Relaxed structures from a DFT study of CH3 adsorbed on Ir(211) precovered with 1.6 hfac per nm²

They can include metastable forms and reference structures, such as a clean host or a free molecule. Learned potentials proposed many of the starting structures, and made any amorphous part.

A slab (C16F18H6Ir120O6), relaxed in rev-vdW-DF2 with the first 60 atoms held:
166
Lattice="13.643 0 0 -2.7286 13.3674 0 0 0 27.5" pbc="T T F"
Ir 6.822 0 6
Ir -0.273 1.337 6
Ir 6.276 2.674 6
Ir -0.819 4.01 6
Ir 5.73 5.347 6
Ir -1.364 6.684 6
Ir 5.184 8.02 6
Ir -1.91 9.357 6
Ir 4.639 10.694 6
Ir -2.456 12.031 6
Ir 2.183 0.446 6.788
Ir 8.732 1.782 6.788
Ir 1.637 3.119 6.788
Ir 8.186 4.456 6.788
Ir 1.091 5.792 6.788
Ir 7.64 7.129 6.788
Ir 0.546 8.466 6.788
Ir 7.094 9.803 6.788
Ir 0 11.139 6.788
Ir 6.549 12.476 6.788
Ir 11.187 0.891 7.575
Ir 4.093 2.228 7.575
Ir 10.642 3.565 7.575
Ir 3.547 4.901 7.575
Ir 10.096 6.238 7.575
Ir 3.002 7.575 7.575
Ir 9.55 8.912 7.575
Ir 2.456 10.248 7.575
Ir 9.004 11.585 7.575
Ir 1.91 12.922 7.575
Ir 0 0 8.363
Ir 6.549 1.337 8.363
Ir -0.546 2.674 8.363
Ir 6.003 4.01 8.363
Ir -1.091 5.347 8.363
Ir 5.457 6.684 8.363
Ir -1.637 8.02 8.363
Ir 4.912 9.357 8.363
Ir -2.183 10.694 8.363
Ir 4.366 12.031 8.363
Ir 9.004 0.446 9.151
Ir 1.91 1.782 9.151
Ir 8.459 3.119 9.151
Ir 1.364 4.456 9.151
Ir 7.913 5.792 9.151
Ir 0.819 7.129 9.151
Ir 7.367 8.466 9.151
Ir 0.273 9.803 9.151
Ir 6.822 11.139 9.151
Ir -0.273 12.476 9.151
Ir 4.366 0.891 9.938
Ir 10.914 2.228 9.938
Ir 3.82 3.565 9.938
Ir 10.369 4.901 9.938
Ir 3.274 6.238 9.938
Ir 9.823 7.575 9.938
Ir 2.729 8.912 9.938
Ir 9.277 10.248 9.938
Ir 2.183 11.585 9.938
Ir 8.732 12.922 9.938
Ir 6.792 -0.001 10.716
Ir 13.345 1.335 10.717
Ir 6.247 2.667 10.715
Ir 12.792 4.001 10.721
Ir 5.695 5.342 10.72
Ir 12.25 6.678 10.718
Ir 5.16 8.014 10.714
Ir 11.706 9.35 10.715
Ir 4.614 10.688 10.712
Ir 11.15 12.021 10.713
Ir 2.151 0.433 11.46
Ir 8.713 1.78 11.457
Ir 1.613 3.116 11.455
Ir 8.152 4.45 11.454
Ir 1.052 5.784 11.466
Ir 7.613 7.125 11.456
Ir 0.524 8.456 11.454
Ir 7.075 9.801 11.45
Ir -0.033 11.131 11.452
Ir 6.518 12.471 11.459
Ir 11.2 0.896 12.283
Ir 4.105 2.234 12.266
Ir 10.641 3.563 12.332
Ir 3.548 4.934 12.312
Ir 10.095 6.236 12.272
Ir 3.007 7.579 12.297
Ir 9.547 8.909 12.287
Ir 2.466 10.241 12.261
Ir 9.013 11.583 12.337
Ir 1.929 12.898 12.294
Ir 6.564 1.342 13.141
Ir -0.539 2.667 13.121
Ir 5.985 4.005 13.124
Ir 12.537 5.334 13.127
Ir 5.474 6.698 13.147
Ir -1.621 8.026 13.113
Ir 4.916 9.36 13.108
Ir -2.173 10.704 13.122
Ir 4.373 12.029 13.117
Ir -2.723 13.362 13.084
Ir 8.972 0.431 13.744
Ir 1.895 1.779 13.778
Ir 8.418 3.145 13.774
Ir 1.346 4.441 13.788
Ir 7.863 5.774 13.762
Ir 0.771 7.102 13.767
Ir 7.329 8.469 13.767
Ir 0.229 9.804 13.761
Ir 6.824 11.135 13.771
Ir -0.261 12.463 13.784
Ir 4.272 0.872 14.498
Ir 3.714 3.517 14.547
Ir 3.205 6.232 14.55
Ir 2.652 8.903 14.549
Ir 10.817 2.226 14.607
Ir 10.284 4.896 14.572
Ir 9.777 7.563 14.564
Ir 9.217 10.211 14.553
Ir 2.104 11.57 14.578
Ir 8.659 12.892 14.627
O 13.009 0.134 16.029
C 10.735 7.862 16.416
C 3.176 9.783 16.388
O 2.787 11.081 16.407
O 7.643 13.299 16.363
C 10.374 1.272 16.497
C 4.539 3.6 16.454
H 5.207 4.469 16.535
O 10.247 5.478 16.503
C 9.759 6.744 16.524
H 11.771 7.502 16.498
O 9.834 10.112 16.523
C 12.842 1.232 16.61
C 11.642 2.025 16.588
O 2.917 6.452 16.59
C 2.115 8.747 16.601
F 5.438 10.513 16.617
H 5.096 2.685 16.706
F 5.06 8.366 16.82
F 8.019 1.308 16.861
H 1.175 9.207 16.931
F 7.543 6.008 16.997
C 10.545 9.191 16.991
C 4.549 9.598 17.045
H 11.648 2.966 17.145
H 3.674 3.718 17.128
C 2.316 7.416 17.137
F 1.492 1.044 17.276
F 0.586 3.034 17.315
C 9.199 1.731 17.369
C 8.518 6.849 17.411
F 8.007 8.103 17.433
C 0.357 1.714 17.512
F 9.146 3.07 17.499
F -0.981 9.837 17.807
F 0.279 6.763 18.128
C 11.388 9.568 18.222
C 1.577 7.059 18.439
F 4.427 9.744 18.39
F 9.323 1.2 18.61
F 8.829 6.514 18.685
F 0.015 1.54 18.809
F 10.916 10.649 18.847
F 2.112 5.992 19.045
F 11.45 8.544 19.095
F 1.564 8.093 19.302

A slab (C16F18H6Ir120O6), relaxed in rev-vdW-DF2 with the first 60 atoms held:
166
Lattice="13.643 0 0 -2.7286 13.3674 0 0 0 27.5" pbc="T T F"
Ir 6.822 0 6
Ir -0.273 1.337 6
Ir 6.276 2.674 6
Ir -0.819 4.01 6
Ir 5.73 5.347 6
Ir -1.364 6.684 6
Ir 5.184 8.02 6
Ir -1.91 9.357 6
Ir 4.639 10.694 6
Ir -2.456 12.031 6
Ir 2.183 0.446 6.788
Ir 8.732 1.782 6.788
Ir 1.637 3.119 6.788
Ir 8.186 4.456 6.788
Ir 1.091 5.792 6.788
Ir 7.64 7.129 6.788
Ir 0.546 8.466 6.788
Ir 7.094 9.803 6.788
Ir 0 11.139 6.788
Ir 6.549 12.476 6.788
Ir 11.187 0.891 7.575
Ir 4.093 2.228 7.575
Ir 10.642 3.565 7.575
Ir 3.547 4.901 7.575
Ir 10.096 6.238 7.575
Ir 3.002 7.575 7.575
Ir 9.55 8.912 7.575
Ir 2.456 10.248 7.575
Ir 9.004 11.585 7.575
Ir 1.91 12.922 7.575
Ir 0 0 8.363
Ir 6.549 1.337 8.363
Ir -0.546 2.674 8.363
Ir 6.003 4.01 8.363
Ir -1.091 5.347 8.363
Ir 5.457 6.684 8.363
Ir -1.637 8.02 8.363
Ir 4.912 9.357 8.363
Ir -2.183 10.694 8.363
Ir 4.366 12.031 8.363
Ir 9.004 0.446 9.151
Ir 1.91 1.782 9.151
Ir 8.459 3.119 9.151
Ir 1.364 4.456 9.151
Ir 7.913 5.792 9.151
Ir 0.819 7.129 9.151
Ir 7.367 8.466 9.151
Ir 0.273 9.803 9.151
Ir 6.822 11.139 9.151
Ir -0.273 12.476 9.151
Ir 4.366 0.891 9.938
Ir 10.914 2.228 9.938
Ir 3.82 3.565 9.938
Ir 10.369 4.901 9.938
Ir 3.274 6.238 9.938
Ir 9.823 7.575 9.938
Ir 2.729 8.912 9.938
Ir 9.277 10.248 9.938
Ir 2.183 11.585 9.938
Ir 8.732 12.922 9.938
Ir 13.337 1.331 10.718
Ir 6.248 2.666 10.718
Ir 12.8 4.002 10.717
Ir 5.707 5.338 10.714
Ir 12.252 6.678 10.712
Ir 5.148 8.015 10.714
Ir 11.7 9.354 10.717
Ir 4.612 10.688 10.719
Ir 11.16 12.023 10.715
Ir 4.062 13.36 10.718
Ir 1.073 5.786 11.444
Ir 2.15 0.44 11.456
Ir 8.701 1.777 11.459
Ir 1.613 3.109 11.453
Ir 8.17 4.447 11.453
Ir 7.607 7.12 11.456
Ir 0.513 8.459 11.465
Ir 7.062 9.79 11.465
Ir -0.02 11.141 11.457
Ir 6.52 12.471 11.46
Ir 11.193 0.922 12.305
Ir 4.1 2.224 12.303
Ir 10.653 3.564 12.304
Ir 3.553 4.903 12.265
Ir 10.102 6.245 12.27
Ir 3.013 7.573 12.319
Ir 9.56 8.91 12.33
Ir 2.46 10.263 12.287
Ir 9.004 11.596 12.274
Ir 1.907 12.928 12.335
Ir 13.634 -0.001 13.123
Ir 6.554 1.333 13.123
Ir -0.529 2.684 13.142
Ir 6.022 4.013 13.122
Ir -1.078 5.36 13.111
Ir 5.462 6.691 13.116
Ir -1.628 8.017 13.109
Ir 4.907 9.349 13.125
Ir -2.161 10.695 13.128
Ir 4.37 12.036 13.117
Ir 8.996 0.43 13.782
Ir 1.863 1.755 13.766
Ir 8.417 3.092 13.766
Ir 1.318 4.457 13.754
Ir 7.875 5.788 13.761
Ir 0.834 7.122 13.773
Ir 7.367 8.453 13.785
Ir 0.233 9.795 13.76
Ir 6.763 11.123 13.778
Ir -0.315 12.479 13.778
Ir 9.205 10.244 14.533
Ir 8.633 12.854 14.544
Ir 4.294 0.887 14.553
Ir 10.85 2.201 14.557
Ir 3.747 3.559 14.553
Ir 10.31 4.887 14.556
Ir 3.188 6.199 14.567
Ir 9.734 7.547 14.581
Ir 2.677 8.901 14.555
Ir 2.109 11.574 14.613
C 9.27 11.824 16.26
C 4.225 4.465 16.402
O 3.809 5.753 16.422
C 10.834 5.791 16.395
O 10.409 7.079 16.415
H 9.383 10.647 16.368
F -0.552 6.568 16.527
O 2.383 9.284 16.486
O 4.99 10.605 16.465
O 4.067 1.14 16.603
O 10.623 2.435 16.609
C 3.194 3.398 16.595
C 9.813 4.723 16.614
C 1.938 10.555 16.558
C 2.831 11.698 16.634
H 10.251 12.195 16.589
F 6.453 5.28 16.652
F 7.437 0.56 16.829
F 6.167 3.117 16.834
F -0.308 9.766 16.786
C 4.294 11.55 16.786
H 2.233 3.824 16.918
F -0.887 4.431 16.869
H 8.857 5.145 16.945
C 12.223 5.669 17.03
H 8.474 11.993 17
C 5.596 4.321 17.069
H 2.411 12.581 17.123
C 3.469 2.093 17.168
C 10.083 3.409 17.187
C 0.596 10.635 17.297
F 0.045 11.872 17.259
C 4.955 12.772 17.502
F 6.283 12.622 17.604
F 1.618 1.275 18.379
F 5.465 4.452 18.412
F 12.134 5.9 18.362
C 2.877 1.76 18.548
C 9.639 3.147 18.643
F 0.776 10.311 18.599
F 4.444 12.91 18.749
F 9.572 1.837 18.916
F 8.424 3.696 18.873
F 3.606 0.833 19.186
F 2.795 2.858 19.324
F 10.522 3.716 19.495

A slab (C16F18H6Ir120O6), relaxed in rev-vdW-DF2 with the first 60 atoms held:
166
Lattice="13.643 0 0 -2.7286 13.3674 0 0 0 27.5" pbc="T T F"
Ir 6.822 0 6
Ir -0.273 1.337 6
Ir 6.276 2.674 6
Ir -0.819 4.01 6
Ir 5.73 5.347 6
Ir -1.364 6.684 6
Ir 5.184 8.02 6
Ir -1.91 9.357 6
Ir 4.639 10.694 6
Ir -2.456 12.031 6
Ir 2.183 0.446 6.788
Ir 8.732 1.782 6.788
Ir 1.637 3.119 6.788
Ir 8.186 4.456 6.788
Ir 1.091 5.792 6.788
Ir 7.64 7.129 6.788
Ir 0.546 8.466 6.788
Ir 7.094 9.803 6.788
Ir 0 11.139 6.788
Ir 6.549 12.476 6.788
Ir 11.187 0.891 7.575
Ir 4.093 2.228 7.575
Ir 10.642 3.565 7.575
Ir 3.547 4.901 7.575
Ir 10.096 6.238 7.575
Ir 3.002 7.575 7.575
Ir 9.55 8.912 7.575
Ir 2.456 10.248 7.575
Ir 9.004 11.585 7.575
Ir 1.91 12.922 7.575
Ir 0 0 8.363
Ir 6.549 1.337 8.363
Ir -0.546 2.674 8.363
Ir 6.003 4.01 8.363
Ir -1.091 5.347 8.363
Ir 5.457 6.684 8.363
Ir -1.637 8.02 8.363
Ir 4.912 9.357 8.363
Ir -2.183 10.694 8.363
Ir 4.366 12.031 8.363
Ir 9.004 0.446 9.151
Ir 1.91 1.782 9.151
Ir 8.459 3.119 9.151
Ir 1.364 4.456 9.151
Ir 7.913 5.792 9.151
Ir 0.819 7.129 9.151
Ir 7.367 8.466 9.151
Ir 0.273 9.803 9.151
Ir 6.822 11.139 9.151
Ir -0.273 12.476 9.151
Ir 4.366 0.891 9.938
Ir 10.914 2.228 9.938
Ir 3.82 3.565 9.938
Ir 10.369 4.901 9.938
Ir 3.274 6.238 9.938
Ir 9.823 7.575 9.938
Ir 2.729 8.912 9.938
Ir 9.277 10.248 9.938
Ir 2.183 11.585 9.938
Ir 8.732 12.922 9.938
Ir 13.336 1.331 10.715
Ir 6.253 2.668 10.716
Ir 12.8 4.008 10.716
Ir 5.701 5.338 10.716
Ir 12.247 6.681 10.715
Ir 5.159 8.013 10.714
Ir 11.707 9.348 10.717
Ir 4.613 10.684 10.711
Ir 11.159 12.024 10.712
Ir 4.061 13.364 10.713
Ir 7.078 9.793 11.449
Ir -0.022 11.131 11.449
Ir 2.148 0.431 11.461
Ir 8.709 1.791 11.488
Ir 1.614 3.116 11.454
Ir 8.161 4.439 11.492
Ir 1.065 5.789 11.455
Ir 7.617 7.116 11.456
Ir 0.521 8.457 11.456
Ir 6.514 12.476 11.457
Ir 11.194 0.9 12.331
Ir 4.097 2.237 12.273
Ir 10.648 3.577 12.283
Ir 3.551 4.935 12.304
Ir 10.095 6.249 12.329
Ir 3.012 7.573 12.305
Ir 9.562 8.91 12.303
Ir 2.458 10.254 12.271
Ir 9.008 11.583 12.266
Ir 1.922 12.92 12.33
Ir 6.559 1.323 13.092
Ir -0.536 2.67 13.089
Ir 5.996 4.018 13.11
Ir -1.082 5.341 13.104
Ir 5.457 6.687 13.125
Ir -1.619 8.024 13.141
Ir 4.927 9.362 13.12
Ir -2.172 10.701 13.109
Ir 4.361 12.021 13.102
Ir -2.722 13.365 13.116
Ir 9.024 0.409 13.777
Ir 1.859 1.769 13.77
Ir 8.411 3.099 13.809
Ir 1.355 4.436 13.777
Ir 7.869 5.804 13.778
Ir 0.778 7.099 13.764
Ir 7.321 8.436 13.76
Ir 0.229 9.801 13.76
Ir 6.779 11.138 13.757
Ir -0.273 12.463 13.778
Ir 4.298 0.887 14.536
Ir 3.724 3.496 14.543
Ir 10.364 4.929 14.579
Ir 3.207 6.208 14.559
Ir 9.747 7.563 14.558
Ir 2.66 8.895 14.56
Ir 9.21 10.237 14.55
Ir 2.087 11.557 14.582
Ir 8.659 12.874 14.574
Ir 10.812 2.19 14.653
O 8.161 2.814 15.796
O 12.096 3.091 16.019
C 4.375 2.48 16.259
C 9.44 2.755 16.276
H 4.505 1.304 16.366
C 11.45 4.188 16.417
C 3.123 9.8 16.417
O 2.68 11.082 16.441
C 9.736 11.115 16.396
O 9.354 12.413 16.404
C 10.02 4.136 16.539
H 5.36 2.856 16.572
O 2.971 6.441 16.61
O 9.439 7.785 16.596
C 2.118 8.713 16.605
C 8.669 10.085 16.6
F 5.356 10.624 16.562
F -1.643 11.837 16.637
F -0.14 5.39 16.672
F 11.619 9.693 16.85
F 5.072 8.478 16.904
H 1.143 9.113 16.914
H 7.73 10.547 16.923
H 3.587 2.646 17.01
C 4.505 9.7 17.065
C 11.103 10.928 17.064
F 8.992 0.568 17.155
H 9.475 4.82 17.201
C 12.3 5.14 17.249
C 2.403 7.402 17.182
C 8.881 8.762 17.159
C 9.463 1.794 17.481
F 11.684 6.321 17.455
F 10.694 1.646 18.005
F 4.409 9.931 18.394
F 10.973 11.082 18.405
F 8.658 2.285 18.465
F 12.545 4.584 18.459
C 1.923 7.131 18.625
F 7.668 7.273 18.566
C 8.353 8.434 18.571
F 0.634 7.52 18.763
F 2.019 5.837 18.949
F 7.542 9.404 19.036
F 9.395 8.306 19.421
F 2.669 7.85 19.495

A slab (C16F18H6Ir120O6), relaxed in rev-vdW-DF2 with the first 60 atoms held:
166
Lattice="13.643 0 0 -2.7286 13.3674 0 0 0 27.5" pbc="T T F"
Ir 6.822 0 6
Ir -0.273 1.337 6
Ir 6.276 2.674 6
Ir -0.819 4.01 6
Ir 5.73 5.347 6
Ir -1.364 6.684 6
Ir 5.184 8.02 6
Ir -1.91 9.357 6
Ir 4.639 10.694 6
Ir -2.456 12.031 6
Ir 2.183 0.446 6.788
Ir 8.732 1.782 6.788
Ir 1.637 3.119 6.788
Ir 8.186 4.456 6.788
Ir 1.091 5.792 6.788
Ir 7.64 7.129 6.788
Ir 0.546 8.466 6.788
Ir 7.094 9.803 6.788
Ir 0 11.139 6.788
Ir 6.549 12.476 6.788
Ir 11.187 0.891 7.575
Ir 4.093 2.228 7.575
Ir 10.642 3.565 7.575
Ir 3.547 4.901 7.575
Ir 10.096 6.238 7.575
Ir 3.002 7.575 7.575
Ir 9.55 8.912 7.575
Ir 2.456 10.248 7.575
Ir 9.004 11.585 7.575
Ir 1.91 12.922 7.575
Ir 0 0 8.363
Ir 6.549 1.337 8.363
Ir -0.546 2.674 8.363
Ir 6.003 4.01 8.363
Ir -1.091 5.347 8.363
Ir 5.457 6.684 8.363
Ir -1.637 8.02 8.363
Ir 4.912 9.357 8.363
Ir -2.183 10.694 8.363
Ir 4.366 12.031 8.363
Ir 9.004 0.446 9.151
Ir 1.91 1.782 9.151
Ir 8.459 3.119 9.151
Ir 1.364 4.456 9.151
Ir 7.913 5.792 9.151
Ir 0.819 7.129 9.151
Ir 7.367 8.466 9.151
Ir 0.273 9.803 9.151
Ir 6.822 11.139 9.151
Ir -0.273 12.476 9.151
Ir 4.366 0.891 9.938
Ir 10.914 2.228 9.938
Ir 3.82 3.565 9.938
Ir 10.369 4.901 9.938
Ir 3.274 6.238 9.938
Ir 9.823 7.575 9.938
Ir 2.729 8.912 9.938
Ir 9.277 10.248 9.938
Ir 2.183 11.585 9.938
Ir 8.732 12.922 9.938
Ir 13.34 1.331 10.72
Ir 6.24 2.665 10.711
Ir 12.801 4.003 10.721
Ir 5.701 5.341 10.714
Ir 12.252 6.674 10.719
Ir 5.151 8.017 10.714
Ir 11.699 9.353 10.717
Ir 4.612 10.685 10.714
Ir 11.162 12.023 10.718
Ir 4.068 13.357 10.71
Ir 2.15 0.437 11.451
Ir 8.698 1.773 11.46
Ir 1.611 3.113 11.463
Ir 8.157 4.446 11.46
Ir 1.074 5.791 11.458
Ir 7.608 7.12 11.457
Ir 0.511 8.457 11.465
Ir 7.067 9.795 11.454
Ir -0.021 11.128 11.457
Ir 6.528 12.474 11.45
Ir 11.2 0.928 12.306
Ir 4.106 2.219 12.319
Ir 10.653 3.566 12.303
Ir 3.553 4.915 12.291
Ir 10.095 6.246 12.272
Ir 3 7.579 12.331
Ir 9.566 8.911 12.329
Ir 2.463 10.245 12.302
Ir 9.01 11.595 12.275
Ir 1.914 12.919 12.263
Ir 0.002 0.011 13.131
Ir 6.549 1.325 13.106
Ir -0.528 2.674 13.134
Ir 6.013 4.006 13.107
Ir -1.074 5.346 13.131
Ir 5.458 6.698 13.094
Ir 12.006 8.011 13.114
Ir 4.927 9.358 13.128
Ir -2.156 10.699 13.134
Ir 4.375 12.032 13.113
Ir 8.997 0.426 13.774
Ir 1.929 1.779 13.786
Ir 8.413 3.086 13.759
Ir 1.331 4.456 13.771
Ir 7.859 5.791 13.768
Ir 0.802 7.114 13.787
Ir 7.365 8.459 13.774
Ir 0.236 9.77 13.771
Ir 6.766 11.127 13.762
Ir -0.318 12.475 13.761
Ir 3.741 3.537 14.546
Ir 9.201 10.248 14.53
Ir 8.629 12.855 14.546
Ir 4.28 0.845 14.567
Ir 10.838 2.198 14.56
Ir 10.275 4.883 14.55
Ir 3.264 6.231 14.636
Ir 9.722 7.547 14.577
Ir 2.672 8.902 14.553
Ir 2.117 11.573 14.557
O 6.533 5.591 16.259
C 9.136 11.808 16.294
O 4.908 0.408 16.419
O 4.14 3.992 16.431
C 10.645 5.77 16.443
H 9.271 10.635 16.384
C 2.616 12.493 16.398
C 4.284 6.447 16.537
O 10.236 7.06 16.452
O 10.464 2.411 16.599
C 9.626 4.694 16.563
C 3.542 5.198 16.572
C 5.75 6.448 16.646
F -0.746 6.487 16.59
O 2.485 9.153 16.605
C 1.605 11.409 16.608
F 4.841 13.335 16.622
H 10.079 12.196 16.703
H 8.63 5.096 16.803
F 5.977 8.834 16.848
F 4.573 11.174 16.831
H 0.645 11.823 16.947
F 12.488 4.371 17.007
H 8.286 11.949 16.979
C 9.856 3.372 17.13
C 12.004 5.628 17.117
H 3.803 7.269 17.076
C 3.996 12.376 17.053
F 1.497 4.15 17.195
C 1.904 10.109 17.182
C 6.3 7.664 17.457
C 2.371 5.111 17.553
F 7.631 7.61 17.589
F 1.709 6.28 17.673
F 7.829 2.917 18.241
F 11.899 5.909 18.44
F 3.872 12.522 18.397
C 9.158 3.061 18.469
F 0.169 9.149 18.462
C 1.367 9.774 18.585
F 5.749 7.682 18.695
F 2.851 4.788 18.781
F 9.621 1.935 19.026
F 2.205 8.961 19.246
F 9.324 4.079 19.34
F 1.179 10.891 19.317
